cubic nickel disilicide (space group Fm-3m), Be diffusing by the vacancy mechanism, substitutional on the Si site, paired with V_Si; r2SCAN meta-GGA; Bader atomic charge of beryllium in the transition-state configuration: 1.55 e; magnetic moment of Be at the transition state: 0 μ_B; relaxation volume ΔV_rel at the transition state: -12.9 Å³; closest Be-Ni contact in the saddle-point configuration: 2.37 Å; closest Be-Si contact in the saddle-point configuration: 2.57 Å
bare TiC(100), ordered monolayer of the thiol C8H18S (R-SH → RS* + ½ H2, R = octyl), 3.57 molecules per nm², 1 per cell; rev-vdW-DF2 (remark: this kind of calculation missed its lab check; such tilts were far too large); inclination of the molecular tails to the surface normal: 54 °
4H-SiC(0001) surface with each topmost Si atom terminated by one OH group, band of the Si-O stretch of OH bonded to Si (the lower in wavenumber of 2 such; 3 modes per cell) at the reacting site after the step O-H* + Hf(NMe2)4 → O-Hf(NMe2)3* + HNMe2, computational cell 1.0 nm² in area; rev-vdW-DF2 (remark: not checked against measurements; an idealized termination; the product may have lower forms); IIR per cell (E ⊥ surface): 44 km/mol
bixbyite In2O3(111) with a bridging hydroxyl coverage of 3.4 OH/nm², reaction O-H* + SnCl4 → O-SnCl3* + HCl (first ligand exchange), slab model with a 1.78 nm² lateral cell; transition-state theory on RPBE//r2SCAN+rVV10 (remark: r2SCAN+rVV10 missed its lab check on barriers; a lower path may exist); log10 of the rate in s⁻¹ per unoccupied site for gas-phase reactant at 1 Torr crossing the barrier at 400 °C: -6.3; log10 of the rate constant in s⁻¹ from the adsorbed state at 100 °C: -1.2; log10 of the rate constant in s⁻¹ from the adsorbed state at 200 °C: 1.9
AlN with dual cation substitution by Sr (4.17%) and Hf (4.17%) in the layered-hexagonal (h-BN-type) phase, layers held planar, relaxed lattice parameters and positions (zero stress), one Al44Sr2Hf2N48 SQS, no configurational averaging; DFT-LDA (remark: not checked against measurements); unit-cell parameter a: 3.332 Å; lattice constant c: 4.198 Å
monoclinic hafnia (space group P2_1/c), Sr on the Hf site next to an O vacancy defect, O site, CN = 3 (Hf), d_avg = 2.08 Å, M = 0 μB (q = 0), 1 μB (q = -1); DD-r2SCAN; acceptor level (1-/0) above Ev: 4.78 eV; acceptor level (1-/0) below Ec: 1.80 eV
2H-tungsten diselenide, N on the Se site, 2H polytype, at the measured lattice, charge 0, C3v symmetry, local vibrational mode: the 3rd highest of 3, mostly of atoms other than the defect's N, in a phonon gap; r2SCAN meta-GGA; greater of the fractional contributions to the mode kinetic energy from the 2 W neighbours 2.00 Å away from the N of the defect: 0.22; lower of the kinetic energy distribution (KED) fractions for the 2 tungsten atoms 2.00 Å from the defect's nitrogen: 0.22; kinetic energy fraction of the mode localized on a W neighbor at 2.01 Å from the defect N: 0.20
gaseous IrCp(CO)(OH2), name: aqua(carbonyl)(cyclopentadienyl)iridium; binary-encounter-Bethe (BEB) theory on G0W0 levels//ωB97X-D3(BJ) (remark: not checked against measurements); peak electron-impact TICS: 26.8 Å²; electron energy at the peak of the ionisation cross section: 72 eV
an extra Ge atom in amorphous Zr41Si11N48, relaxed from the largest voids, mean over sites; RPBE on r2SCAN geometries (remark: the same calculation in r2SCAN missed its lab check; a learned potential made the glass; single hops understate the barrier to diffusion); smallest single-jump activation barrier: 1.04 eV
titanium-doped HfO2, orthorhombic, space group Pbcn (No. 60), 12.5% cation-site doping, in-plane lattice fixed to the polar phase's (111) plane at +2% biaxial strain, most stable orientation of this phase, one Hf28Ti4O64 special quasirandom structure; r2SCAN meta-GGA (remark: not checked against measurements); total energy relative to the ferroelectric orthorhombic (Pca2_1) film: -10.6 meV per formula unit
decomposition of WOCl4* to WCl4* + O* over silicon-terminated tetragonal WSi2(112) with preadsorbed iodine (5.6 atoms/nm²), slab area 1.24 × 10⁻¹⁴ cm² per cell; harmonic transition-state theory on r2SCAN+rVV10//rev-vdW-DF2 (remark: the same calculation in rev-vdW-DF2 missed its lab check on clean surfaces' barriers; the layer has a lower arrangement that the search missed; the barrier may be too high, as the path starts above the reactants' lowest state; the surface itself rearranges; the layer rearranges into a higher form than its reference, and a lower one may exist; may include a further rebuilding of the surface; may be too fast, as any rise to the separated fragments isn't counted); common logarithm of the reaction probability per surface collision from the gas phase at 300 °C, layer blocking not included: -8.9
H/Si0.5Ge0.5(100)-(2×1) at a coverage of one H on each dimer atom, etch step (*GeH)(*Si)2SiH + H2O2(g) → (*Si)2SiH(OH) + *GeH(OH) (H2O2 breaking the Si-Ge dimer bond), target Si bound before the step to H at 1.49 Å, Ge at 2.46 Å and two Si neighbours at 2.35 and 2.36 Å, 2.46 Å bond severed, in-plane cell area 1.22 nm²; rev-vdW-DF2//r2SCAN+rVV10 (remark: not checked against measurements; one random arrangement of the alloy); adsorption energy of the pre-reaction complex (negative if exothermic): -0.24 eV; energy change on forming the product from the separated reactants: -4.41 eV
amorphous oxide with a metal composition of In:Ga:Zn = 4:1:1, In atom (bonded to 5 O; to 4 O without the defect; 3.45 Å from the defect) at interstitial H (charge -1; as H on metal; nearest metals Zn at 1.7 Å, In at 1.8 Å, Ga at 2.8 Å, In at 3.3 Å and In at 3.4 Å); r2SCAN meta-GGA (remark: such values missed their lab check, which had only other elements; a learned potential made the glass; usually not the lowest form at this charge); ¹¹⁵In C_Q: 126 MHz; EFG asymmetry parameter η: 0.74
clean β-Si3N4(10-10) surface, Si atom (bonded to 3 C and N) of intact adsorbed SiMe3(NMe2), areal coverage of 0.76 per square nanometer; PBEsol ΔSCF on r2SCAN+rVV10 geometries (remark: its lab check passed, but had no case like this; a bond of the surface opens); Si 2p3/2 core ionization energy (relative to the vacuum level of the surface with no adsorbate, calibrated using one experimental peak): 107.15 eV; EB(Si 2p3/2) − EB(substrate Si 2p3/2): -0.12 eV
the reaction Si3H8* → SiH3SiH2* + SiH3* on Si-terminated NbSi2(10-12) precovered with 5.2 I per nm², 1.53 nm² cell; harmonic transition-state theory on r2SCAN+rVV10//rev-vdW-DF2 (remark: the same calculation in rev-vdW-DF2 missed its lab check on clean surfaces' barriers; DFT didn't follow the whole path); common logarithm of the reaction probability per surface collision from the gas phase at 300 °C, layer blocking not included: -8.9
amorphous Ga-Zn oxide (Ga:Zn = 2:1), O atom (bonded to 2 Ga and 1 Zn; 3.57 Å from the defect) at interstitial H (charge +1; as a hydroxyl; nearest metals Ga at 2.3 Å, Zn at 2.6 Å, Zn at 2.6 Å, Ga at 3.0 Å and Zn at 3.3 Å); LAK on r2SCAN geometries (remark: such values missed their lab check; a learned potential made the glass; the sign means little, as η is near 1); ¹⁷O C_Q: -3.87 MHz
amorphous InGaZnO4 surface carrying 6.9 × 10¹⁴ OH/cm², band of the umbrella of CH3 bonded to Ga (2 modes per cell) at the reacting site before the step O-GaMe2* + H2O → O-GaMe(OH)* + CH4 (earlier: GaMe3 binds at O-H and loses Me as CH4), computational cell 1.2 nm² in area; rev-vdW-DF2 (remark: such values missed their lab check in r2SCAN+rVV10; one small patch, and a learned potential made the glass); mean harmonic wavenumber weighted by IR intensity: 1184 cm⁻¹
Ge dangling bond backed by two Si and one Ge near the interface of SiO2 on relaxed Si0.5Ge0.5(001), 0.5 Å into the Si0.5Ge0.5 from interface 2, total charge 0, reaction: Ge-H + HCl → Ge-Cl + H2; r2SCAN meta-GGA (remark: one path at one site in one model; the start differs between HSE06 and r2SCAN; only H's modes are counted; not checked against measurements); vibrational zero-point term in the forward activation barrier for ¹H: -0.057 eV; forward-barrier shift from zero-point motion with deuterium: -0.040 eV; zero-point energy correction to the reverse barrier for hydrogen: -0.047 eV; change in reverse barrier height due to zero-point energy, D case: -0.033 eV; zero-point energy correction to the reaction energy, with hydrogen: -0.010 eV; ZPE(final state) − ZPE(initial state), D isotope: -0.007 eV
NiSi (space group Pnma), Rh on Si's site; r2SCAN meta-GGA; partial charge on rhodium from Bader analysis: -0.49 e; μ(Rh): 0 μ_B; V_rel: 2.0 Å³; d_min(Rh-Si): 2.45 Å; d_min(Rh-Ni): 2.45 Å
reaction Rh(acac)(cod)* → Rh(cyclo[CCH2CH2CHCHCH2CH2CH])(acac)* + H* on Rh(211) precovered with 11.2 H per nm², 1.78 nm² cell, acac: acetylacetonate, cod: 1,5-cyclooctadiene; r2SCAN+rVV10//rev-vdW-DF2 (remark: the same calculation in rev-vdW-DF2 missed its lab check on clean surfaces' barriers; the slab's lower magnetic state isn't used); Ea from the adsorbed reactant: 0.28 eV; apparent activation barrier, referenced to the gas-phase reactant: -2.78 eV
(0001) LaF3, ligand transfer F* + CCl4 → Cl* + CFCl3, which hands Cl to a top La atom (originally bonded to 9 F), periodic surface cell, 1.33 nm² in area; HSE06-D3(BJ)//r2SCAN+rVV10 (remark: not checked against measurements; other bonds change too); ΔE (separated reactants → separated products): -0.48 eV; ΔE from separated reactants to adsorbed products, prior to desorption: -0.97 eV; E_des(product): 0.49 eV
α-cristobalite SiO2(101) with 4.9 single silanols per nm², band of the bend of OH bonded to Si (mixed with the bend of OH bonded to Ge; the highest in wavenumber of 3 such; one mode per cell) at the reacting site before the step Ge-O-H* + Hf(NMe2)4 → Ge-O-Hf(NMe2)3* + HNMe2 (earlier: GeCl4 binds at O-H and loses Cl as HCl, then H2O replaces the grafted group's Cl with OH, releasing HCl (three times)), 1.6 nm² cell; rev-vdW-DF2 (remark: such values missed their lab check in r2SCAN+rVV10); ν̃_harm: 1040 cm⁻¹
additional rhodium atom in the amorphous HfAl2O5 matrix, +1 charge state, Fermi level at the middle of the gap, averaged over supercells using the most stable site in each; HSE06 on r2SCAN geometries (remark: not checked against measurements; a learned potential made the glass; the glass settled further in some cells); solution energy relative to a free rhodium atom: -2.80 eV
pristine Ir(111) slab, band of the skeletal bend at B bonded to two F and Ir (mixed with the Ir-F stretch of F bonded to Ir; the lower in wavenumber of 2 such; one mode per cell) at the reacting site before the step F* + BF2* → BF3 (earlier: BF3 dissociates at its bond to F), computational cell 1.0 nm² in area; r2SCAN+rVV10 (remark: such values missed their lab check in r2SCAN+rVV10); ν̃_harm: 438 cm⁻¹
hydroxylated α-Al2O3(0001) (15.3 bridging OH/nm²), band of the bend of OH bonded to two Al (the highest in wavenumber of 3 such; one mode per cell) at the reacting site before the step O-SiMe3* + Al2Me6 → O-Al2Me5* + SiMe4 (earlier: SiMe3(NMe2) binds at O-H and loses NMe2 as HNMe2), computational cell 1.4 nm² in area; rev-vdW-DF2 (remark: not checked against measurements); IIR per cell (E ⊥ surface): 57 km/mol
initially bare NbN(100), after replacing 7.7 N per nm² by 3 F each, removal of one surface atom as NF3(g), 0.78 nm² cell; rev-vdW-DF2//r2SCAN+rVV10 (remark: not checked against measurements; a rebuilt layer, which a real surface needn't reach; an upper bound; r2SCAN+rVV10's magnetism here may be an artefact; the slab may be too thin); removal energy at the easiest site found, with any ligands taken from the surface: 13.72 eV
single germanium vacancy near the boundary between SiO2 and (001) Si0.75Ge0.25 pseudomorphically strained to silicon, 4.7 Å into Si0.75Ge0.25 from interface no. 2, site having 1 Ge and 3 Si atoms as bonding partners; HSE06 hybrid DFT (remark: one site in one model; this method missed its lab check); Fermi contact coupling of 29Si at the atom carrying the most spin, charge state +1: -276.3 MHz
zinc(II) oxide, Ag on the Zn site next to In on the Zn site, energetically preferred configuration in each charge state; HSE06 hybrid DFT (remark: not checked against measurements); change in defect formation energy at -1.5% volumetric strain under hydrostatic deformation, charge state +1, Fermi level at the VBM: 202 meV; change in defect formation energy at +1.5% volumetric strain under hydrostatic deformation, charge state +1, Fermi level at the VBM: -197 meV; ΔE_form (-2% biaxial strain, (001) plane, q = +1, EF at VBM): 405 meV; ΔE_form (+2% biaxial strain, (001) plane, q = +1, EF at VBM): -433 meV; strain-induced shift in formation energy for the lowest-energy defect orientation, uniaxial stress along [100], -1% strain, q = +1, EF = E_VBM: 54 meV; strain-induced shift in formation energy for the lowest-energy defect orientation, uniaxial stress along [100], +1% strain, q = +1, EF = E_VBM: -76 meV
a shorted capacitor of wurtzite Al0.67Sc0.33N (0001) on Mo(110) and under Ti-ended TiN(111), 8 cation planes thick, ordered alloy with zigzag chains of the rarer cation, bcc Mo and rock-salt TiN strained to fit the film, abrupt single-domain model, polarized away from the top interface, at the interface that the polarization points toward; r2SCAN+rVV10 (remark: not checked against measurements; the top electrode is strained by up to 5.6%); N(film)–Mo(electrode) contacts per unit interface area: 1.2 per nm²; closest N(film)···Mo(electrode) contact: 2.64 Å; interatomic distance averaged over N(film)···Mo(electrode) contacts: 2.64 Å; Al(film)–Mo(electrode) contacts per unit interface area: 19.3 per nm²; closest Al(film)···Mo(electrode) contact: 2.74 Å; interatomic distance averaged over Al(film)···Mo(electrode) contacts: 3.01 Å
an S vacancy with added F near the interface of h-BN on monolayer MoS2, 1.5 Å into the monolayer MoS2 from interface 1; HISS (remark: one site in one model; includes a wider rearrangement of the stack; a broken-symmetry spin state; not checked against measurements); energy required to remove the F atom to a free neutral atom at fixed defect charge -1: 3.48 eV; binding energy (positive if bound) relative to a free F atom, Fermi level at the CBM of monolayer MoS2: 3.55 eV
clean InAs(110), neutral Be atom on In's site, 1.57 nm² cell; r2SCAN+rVV10; net Bader charge on the Be atom in the outermost atomic layer: 1.57 e; Bader charge of Be in the first subsurface layer: 1.57 e; QTAIM charge of the Be atom in the third atomic layer: 1.57 e; beryllium Bader charge, fourth atomic layer: 1.57 e; net atomic charge of Be from Bader analysis, sixth layer: 1.57 e
the product complex of the gas-phase protolysis Sc(Me-amd)Cp2 + HI → Sc(Me-amd)CpI + CpH, singlet; Me-amd: N,N'-dimethylacetamidinate; r2SCAN-D4//ωB97X-D3(BJ) (remark: not checked against measurements); H_rel (298 K, separated reactants as zero): -51.1 kJ mol⁻¹